Crystal & Case & Functional & Remark & Gain of s electrons in the atom's sphere (relative to the same atom without the defect) \\
\hline
non-crystalline InGaZnO4 & Ga atom (with a share of the trapped electrons; neighbours O at 1.86, 1.89 and 1.91 Å; nearest metal Ga at 2.53 Å; 1.38 Å from the defect) at an O vacancy (charge 0; the missing O was bonded to 2 Ga and 1 Zn; nearest metals Ga at 1.4 Å, Ga at 1.5 Å, Zn at 2.8 Å, In at 2.9 Å and In at 3.4 Å) & r2SCAN & a learned potential made the glass; includes a lasting rearrangement of the glass & 0.09 \\
amorphous indium gallium zinc oxide with an atomic ratio of In:Ga:Zn = 2:1:2 & In atom (with a share of the trapped electrons; neighbours O at 2.02, 2.11, 2.12 and 2.19 Å; nearest metal Zn at 2.96 Å; 2.21 Å from the defect) at an O vacancy holding one H (charge -1; as H on metal; the missing O was bonded to 3 In and 1 Ga; nearest metals Ga at 1.6 Å, In at 2.2 Å, In at 2.4 Å, In at 2.5 Å and Ga at 3.4 Å) & r2SCAN & a learned potential made the glass; the structure isn't a minimum in HSE06; it may ionize in a larger cell; metals trap two of the electrons, and in HSE06 such forms are almost never as stable as charge +1 & 0.05 \\
amorphous indium gallium zinc oxide with an atomic ratio of In:Ga:Zn = 1:1:2 & In atom (with a share of the trapped electrons; neighbours O at 2.14, 2.15, 2.29 and 2.31 Å; nearest metal In at 2.80 Å; 5.02 Å from the defect) at interstitial H (charge -1; as a hydroxyl; nearest metals Ga at 2.4 Å, In at 2.6 Å, Zn at 2.9 Å, Ga at 3.1 Å and Ga at 3.3 Å) & r2SCAN & a learned potential made the glass; metals trap two of the electrons, and in HSE06 such forms are almost never as stable as charge +1; includes a lasting rearrangement of the glass & 0.11 \\
amorphous indium gallium zinc oxide with an atomic ratio of In:Ga:Zn = 1:4:1 & Ga atom (with a share of the trapped electrons; neighbours O at 1.91, 1.94, 1.96 and 2.17 Å; nearest metal Ga at 2.96 Å; 1.65 Å from the defect) at an O vacancy (charge 0; the missing O was bonded to 3 Ga; nearest metals Ga at 1.5 Å, Ga at 1.7 Å, Ga at 2.3 Å, Ga at 3.1 Å and Zn at 3.1 Å) & r2SCAN & a learned potential made the glass & 0.05 \\
amorphous In-Zn oxide (In:Zn = 1:1) & In atom (with a share of the trapped electrons; neighbours O at 2.25, 2.26, 2.31, 2.33 and 2.50 Å; nearest metal Zn at 3.04 Å; 2.6 Å from the defect) at interstitial H (charge -1; as a hydroxyl; nearest metals In at 2.6 Å, Zn at 2.6 Å, In at 2.6 Å, Zn at 2.7 Å and In at 2.9 Å) & r2SCAN & a learned potential made the glass; it may ionize in a larger cell; metals trap two of the electrons, and in HSE06 such forms are almost never as stable as charge +1 & 0.11 \\
amorphous In-Ga-Zn oxide (In:Ga:Zn = 3:1:1) & Zn atom (with a share of the trapped electrons; neighbours O at 1.89, 1.98 and 2.27 Å; nearest metal Ga at 2.33 Å; 1.76 Å from the defect) at an O vacancy holding one H (charge -1; as H on metal; the missing O was bonded to 2 In and 1 Zn; nearest metals Ga at 1.1 Å, Zn at 1.8 Å, Zn at 2.0 Å, In at 3.3 Å and Zn at 3.4 Å) & r2SCAN & a learned potential made the glass; it may ionize in a larger cell; metals trap two of the electrons, and in HSE06 such forms are almost never as stable as charge +1 & 0.14 \\
amorphous indium gallium zinc oxide with an atomic ratio of In:Ga:Zn = 2:2:1 & In atom (with a share of the trapped electrons; neighbours O at 2.17, 2.18, 2.20, 2.29 and 2.34 Å; nearest metal In at 2.83 Å; 4.95 Å from the defect) at interstitial H (charge -1; as a hydroxyl; nearest metals Ga at 2.4 Å, Zn at 2.4 Å, Ga at 2.6 Å, In at 2.8 Å and Zn at 2.9 Å) & r2SCAN & a learned potential made the glass; it may ionize in a larger cell; metals trap two of the electrons, and in HSE06 such forms are almost never as stable as charge +1 & 0.06 \\
amorphous Ga-Zn oxide (Ga:Zn = 1:5) & Zn atom (with a share of the trapped electrons; neighbours O at 2.00, 2.00 and 2.18 Å; nearest metal Zn at 2.41 Å; 2.6 Å from the defect) at interstitial H (charge -1; as a hydroxyl; nearest metals Zn at 2.5 Å, Zn at 2.5 Å, Zn at 2.6 Å, Zn at 2.6 Å and Zn at 3.1 Å) & r2SCAN & a learned potential made the glass; metals trap two of the electrons, and in HSE06 such forms are almost never as stable as charge +1; includes a lasting rearrangement of the glass & 0.08 \\
amorphous indium gallium zinc oxide with an atomic ratio of In:Ga:Zn = 1:3:2 & Zn atom (with a share of the trapped electrons; neighbours O at 1.94 and 1.98 Å; nearest metal Ga at 2.43 Å; 1.22 Å from the defect) at an O vacancy holding one H (charge -1; as H on metal; the missing O was bonded to 2 Ga and 1 Zn; nearest metals Zn at 1.2 Å, Ga at 1.8 Å, Ga at 2.2 Å, Zn at 3.1 Å and Zn at 3.6 Å) & r2SCAN & a learned potential made the glass; metals trap two of the electrons, and in HSE06 such forms are almost never as stable as charge +1; includes a lasting rearrangement of the glass & 0.12 \\
a-GaZnO (Ga:Zn = 2:1) & Ga atom (with a share of the trapped electrons; neighbours O at 1.88, 1.92 and 1.93 Å; nearest metal Ga at 2.57 Å; 1.58 Å from the defect) at an O vacancy (charge 0; the missing O was bonded to 3 Ga; nearest metals Ga at 1.6 Å, Ga at 1.7 Å, Ga at 2.4 Å, Ga at 2.8 Å and Zn at 3.1 Å) & r2SCAN & a learned potential made the glass; includes a lasting rearrangement of the glass & 0.10 \\
a-InGaO (In:Ga = 3:1) & Ga atom (with a share of the trapped electrons; neighbours O at 1.88, 1.92 and 1.96 Å; nearest metal In at 2.78 Å; 1.61 Å from the defect) at an O vacancy (charge 0; the missing O was bonded to 2 In and 1 Ga; nearest metals Ga at 1.6 Å, In at 2.0 Å, In at 2.6 Å, In at 2.9 Å and In at 3.7 Å) & r2SCAN & a learned potential made the glass & 0.11 \\
a-InZnO (In:Zn = 5:1) & In atom (with a share of the trapped electrons; neighbours O at 2.19, 2.20, 2.27, 2.40 and 2.57 Å; nearest metal In at 2.99 Å; 1.76 Å from the defect) at an O vacancy (charge 0; the missing O was bonded to 4 In; nearest metals In at 1.8 Å, In at 2.0 Å, In at 2.8 Å, In at 2.8 Å and In at 3.7 Å) & r2SCAN & a learned potential made the glass; the structure isn't a minimum in HSE06; it may ionize in a larger cell; includes a lasting rearrangement of the glass & 0.08 \\
non-crystalline Ga2O3 & Ga atom (with a share of the trapped electrons; neighbours O at 1.86, 1.92 and 1.96 Å; nearest metal Ga at 2.49 Å; 1.59 Å from the defect) at an O vacancy (charge 0; the missing O was bonded to 3 Ga; nearest metals Ga at 1.6 Å, Ga at 1.6 Å, Ga at 1.9 Å, Ga at 3.4 Å and Ga at 3.5 Å) & r2SCAN & a learned potential made the glass & 0.09 \\
amorphous In-Zn oxide (In:Zn = 1:2) & In atom (with a share of the trapped electrons; neighbours O at 2.15, 2.16, 2.16, 2.33 and 2.37 Å; nearest metal Zn at 2.76 Å; 2.1 Å from the defect) at an O vacancy (charge 0; the missing O was bonded to 2 In and 2 Zn; nearest metals Zn at 1.7 Å, In at 1.8 Å, In at 2.1 Å, Zn at 2.9 Å and Zn at 3.5 Å) & r2SCAN & a learned potential made the glass; it may ionize in a larger cell & 0.06 \\
amorphous indium gallium zinc oxide with an atomic ratio of In:Ga:Zn = 1:2:1 & Ga atom (with a share of the trapped electrons; neighbours O at 1.85, 1.88 and 1.95 Å; nearest metal In at 2.53 Å; 1.6 Å from the defect) at an O vacancy holding one H (charge -1; as H on metal; the missing O was bonded to 1 In, 2 Ga and 1 Zn; nearest metals Ga at 1.6 Å, In at 1.8 Å, Ga at 2.1 Å, Zn at 2.6 Å and Zn at 3.6 Å) & r2SCAN & a learned potential made the glass; metals trap two of the electrons, and in HSE06 such forms are almost never as stable as charge +1 & 0.10 \\
amorphous In-Ga-Zn oxide (In:Ga:Zn = 2:3:1) & Ga atom (with a share of the trapped electrons; neighbours O at 1.86, 1.90 and 1.96 Å; nearest metal In at 2.72 Å; 3.88 Å from the defect) at interstitial H (charge -1; as a hydroxyl; nearest metals Zn at 2.4 Å, In at 2.5 Å, In at 2.5 Å, In at 2.6 Å and In at 2.9 Å) & r2SCAN & a learned potential made the glass; metals trap two of the electrons, and in HSE06 such forms are almost never as stable as charge +1; includes a lasting rearrangement of the glass & 0.10 \\
amorphous indium gallium zinc oxide with an atomic ratio of In:Ga:Zn = 10:1:1 & In atom (with a share of the trapped electrons; neighbours O at 2.16, 2.23, 2.33 and 2.64 Å; nearest metal In at 3.03 Å; 3.27 Å from the defect) at an O vacancy holding one H (charge -1; as H on metal; the missing O was bonded to 2 In and 1 Ga; nearest metals Ga at 2.0 Å, In at 2.7 Å, In at 3.0 Å, In at 3.1 Å and In at 3.4 Å) & r2SCAN & a learned potential made the glass; it may ionize in a larger cell; metals trap two of the electrons, and in HSE06 such forms are almost never as stable as charge +1; includes a lasting rearrangement of the glass & 0.27 \\
a-InGaO (In:Ga = 1:2) & In atom (with a share of the trapped electrons; neighbours O at 2.12, 2.17, 2.26 and 2.37 Å; nearest metal In at 2.77 Å; 2.68 Å from the defect) at interstitial H (charge -1; as a hydroxyl; nearest metals Ga at 2.3 Å, Ga at 2.5 Å, In at 2.7 Å, Ga at 2.9 Å and In at 3.1 Å) & r2SCAN & a learned potential made the glass; metals trap two of the electrons, and in HSE06 such forms are almost never as stable as charge +1 & 0.12 \\
a-InGaO (In:Ga = 1:5) & Ga atom (with a share of the trapped electrons; neighbours O at 1.91, 1.94, 2.05 and 2.14 Å; nearest metal In at 2.64 Å; 1.76 Å from the defect) at an O vacancy (charge 0; the missing O was bonded to 1 In and 2 Ga; nearest metals In at 1.5 Å, Ga at 1.8 Å, Ga at 2.5 Å, Ga at 3.4 Å and Ga at 3.7 Å) & r2SCAN & a learned potential made the glass & 0.09 \\
amorphous indium gallium zinc oxide with an atomic ratio of In:Ga:Zn = 4:2:3 & In atom (with a share of the trapped electrons; neighbours O at 2.05, 2.18, 2.25, 2.29 and 2.35 Å; nearest metal In at 2.99 Å; 1.94 Å from the defect) at an O vacancy (charge 0; the missing O was bonded to 3 In and 1 Zn; nearest metals In at 1.9 Å, In at 2.2 Å, Zn at 2.3 Å, In at 2.3 Å and Zn at 3.2 Å) & r2SCAN & a learned potential made the glass; it may ionize in a larger cell & 0.09 \\
amorphous indium gallium zinc oxide with an atomic ratio of In:Ga:Zn = 3:2:1 & In atom (with a share of the trapped electrons; neighbours O at 2.20, 2.21, 2.30, 2.31 and 2.33 Å; nearest metal In at 2.85 Å; 4.74 Å from the defect) at interstitial H (charge -1; as a hydroxyl; nearest metals Zn at 2.6 Å, Ga at 2.6 Å, In at 2.8 Å, Ga at 2.9 Å and Zn at 3.3 Å) & r2SCAN & a learned potential made the glass; metals trap two of the electrons, and in HSE06 such forms are almost never as stable as charge +1; includes a lasting rearrangement of the glass & 0.09 \\
amorphous In-Ga-Zn oxide (In:Ga:Zn = 1:3:6) & Ga atom (with a share of the trapped electrons; neighbours O at 1.86, 1.93 and 1.95 Å; nearest metal Ga at 2.50 Å; 1.68 Å from the defect) at an O vacancy (charge 0; the missing O was bonded to 2 Ga and 1 Zn; nearest metals Ga at 1.3 Å, Ga at 1.7 Å, Zn at 2.3 Å, Ga at 3.1 Å and Zn at 3.1 Å) & r2SCAN & a learned potential made the glass & 0.09 \\
a-GaZnO (Ga:Zn = 5:1) & Ga atom (with a share of the trapped electrons; neighbours O at 1.90, 1.95 and 2.02 Å; nearest metal Ga at 2.48 Å; 2.84 Å from the defect) at interstitial H (charge -1; as a hydroxyl; nearest metals Ga at 2.5 Å, Ga at 2.6 Å, Ga at 2.6 Å, Ga at 2.7 Å and Ga at 2.8 Å) & r2SCAN & a learned potential made the glass; metals trap two of the electrons, and in HSE06 such forms are almost never as stable as charge +1 & 0.15 \\
amorphous Ga-Zn oxide (Ga:Zn = 1:2) & Zn atom (with a share of the trapped electrons; neighbours O at 2.08, 2.10, 2.14 and 2.20 Å; nearest metal Zn at 2.52 Å; 4.44 Å from the defect) at interstitial H (charge -1; as a hydroxyl; nearest metals Ga at 2.4 Å, Zn at 2.5 Å, Zn at 2.5 Å, Zn at 2.6 Å and Zn at 3.0 Å) & r2SCAN & a learned potential made the glass; it may ionize in a larger cell; metals trap two of the electrons, and in HSE06 such forms are almost never as stable as charge +1 & 0.05 \\